Computed values

Rb6AlAs3 (P21/m) was studied in r2SCAN+rVV10 shifted to the HSE06 gap, where its n (E ∥ b, λ = 589 nm) equals 2.73, its n (λ = 589 nm, E at 11° to c) equals 3.03 and its refractive index n at 22° from [100] (λ = 589 nm) equals 3.23.
Sr3GeO5 (I4cm) was studied in r2SCAN shifted to the HSE06 gap, where its index of refraction at 589 nm for light polarized perpendicular to the c-axis equals 1.83 and its refractive index nc at 589 nm equals 1.85.
Within r2SCAN+rVV10 shifted to the HSE06 gap, Ga2MgTe4 (I422) is found to have an index of refraction at 589 nm for light polarized perpendicular to the c-axis of 3.84 and a refractive index nc at 589 nm of 5.10.
Within r2SCAN+rVV10 shifted to the HSE06 gap, Sm2LaTl3Te6 (C2/m) is found to have a n (E ∥ b, λ = 589 nm) of 3.39, a refractive index n at 5° from [100] (λ = 589 nm) of 3.39 and a refractive index at 589 nm nearly normal to the ab plane of 3.41.
Within r2SCAN+rVV10 shifted to the HSE06 gap, Rb2LiGaAs2 (Ibam) is found to have a n (E ∥ a, λ = 589 nm) of 3.21, a n (E ∥ b, λ = 589 nm) of 3.05 and a refractive index nc at 589 nm of 3.39.
Within r2SCAN shifted to the HSE06 gap, marcasite-type iron diselenide (Pnnm) is found to have a n (E ∥ a, λ = 589 nm) of 5.29, a n (E ∥ b, λ = 589 nm) of 4.76 and a refractive index nc at 589 nm of 4.39.
Cs2KV3F12 (P-1) was studied in r2SCAN+U shifted to the HSE06 gap, where its refractive index at 589 nm in a direction 17° from the b axis equals 1.51, its n (λ = 589 nm, E at 13° to c) equals 1.52 and its refractive index n for 589 nm light polarised nearly normal to the b–c plane equals 1.55.
Be2K2Si6O15 (Cmc2_1) was studied in r2SCAN shifted to the HSE06 gap, where its n (E ∥ a, λ = 589 nm) equals 1.52, its n (E ∥ b, λ = 589 nm) equals 1.53 and its refractive index nc at 589 nm equals 1.53.
ordered Cs1.5K0.5NpTe3 (C2/m) was studied in r2SCAN+rVV10 shifted to the HSE06 gap, where its refractive index at 589 nm nearly normal to the ab plane equals 2.55, its refractive index at 589 nm in a direction 33° from the b axis equals 3.10 and its refractive index n at 32° from [100] (λ = 589 nm) equals 3.10.
Within r2SCAN+rVV10 shifted to the HSE06 gap, CuCs5O2Se (P4/mmm) is found to have an index of refraction at 589 nm for light polarized perpendicular to the c-axis of 1.91 and a refractive index nc at 589 nm of 1.95.
HfGa5Y3O14 (P321) was studied in r2SCAN shifted to the HSE06 gap, where its index of refraction at 589 nm for light polarized perpendicular to the c-axis equals 1.89 and its refractive index nc at 589 nm equals 1.94.
Within r2SCAN shifted to the HSE06 gap + spin-orbit coupling, AuBiO2 (P6_3/mmc) is found to have an index of refraction at 589 nm for light polarized perpendicular to the c-axis of 2.90 and a refractive index nc at 589 nm of 2.63.
Pt3Cs2Po4 (Fmmm) was studied in r2SCAN shifted to the HSE06 gap + spin-orbit coupling, where its n (E ∥ a, λ = 589 nm) equals 3.61, its n (E ∥ b, λ = 589 nm) equals 3.73 and its refractive index nc at 589 nm equals 2.71.
Within r2SCAN shifted to the HSE06 gap, Rb2EuC2O6 (R-3m) is found to have an index of refraction at 589 nm for light polarized perpendicular to the c-axis of 1.71 and a refractive index nc at 589 nm of 1.56.
Within r2SCAN+rVV10 shifted to the HSE06 gap, MgErRbCl6 (P-31c) is found to have an index of refraction at 589 nm for light polarized perpendicular to the c-axis of 1.65 and a refractive index nc at 589 nm of 1.64.
Within r2SCAN shifted to the HSE06 gap, NpCu2Sb2O4Se2 (C2/m) is found to have a n (λ = 589 nm, E at 49° to c) of 2.91, a n (E ∥ b, λ = 589 nm) of 3.31 and a refractive index n at 40° from [100] (λ = 589 nm) of 3.64.
Within r2SCAN+rVV10 shifted to the HSE06 gap, NpCl6 (R-3) is found to have an index of refraction at 589 nm for light polarized perpendicular to the c-axis of 2.38 and a refractive index nc at 589 nm of 2.39.
Within r2SCAN+rVV10 shifted to the HSE06 gap, C2H6BaN4O5 (P2_1/c) is found to have a refractive index n at 5° from [100] (λ = 589 nm) of 1.55, a n (E ∥ b, λ = 589 nm) of 1.73 and a refractive index at 589 nm nearly normal to the ab plane of 1.74.
Within r2SCAN+U shifted to the HSE06 gap, Ba3ZnW2O9 (C2) is found to have a n (E ∥ b, λ = 589 nm) of 1.67, a n (λ = 589 nm, E at 39° to c) of 1.73 and a refractive index n at 38° from [100] (λ = 589 nm) of 2.43.
Pb3O4BF (Pbcm) was studied in r2SCAN+rVV10 shifted to the HSE06 gap, where its n (E ∥ a, λ = 589 nm) equals 2.23, its n (E ∥ b, λ = 589 nm) equals 2.18 and its refractive index nc at 589 nm equals 2.25.
Within r2SCAN shifted to the HSE06 gap, IrIn2Ga (I41/amd) is found to have an index of refraction at 589 nm for light polarized perpendicular to the c-axis of 3.35 and a refractive index nc at 589 nm of 3.67.
AcScO2S (P4mm) was studied in r2SCAN shifted to the HSE06 gap, where its index of refraction at 589 nm for light polarized perpendicular to the c-axis equals 2.15 and its refractive index nc at 589 nm equals 2.19.
Within r2SCAN+U shifted to the HSE06 gap, Na3Mn(CO3)(PO4) (P21/m) is found to have a n (E ∥ b, λ = 589 nm) of 1.55, a refractive index n for 589 nm light polarised nearly normal to the b–c plane of 1.61 and a n (λ = 589 nm, E at 8° to c) of 1.62. Measurements on it find a refractive index of 1.563 (sidorenkite, at 589 nm).
Within r2SCAN+U shifted to the HSE06 gap, FeSrF6 (P-1) is found to have a refractive index n at 42° from [100] (λ = 589 nm) of 1.74, a refractive index at 589 nm in a direction 28° from the b axis of 1.93 and a refractive index n at 52° from [100] (λ = 589 nm) of 2.06.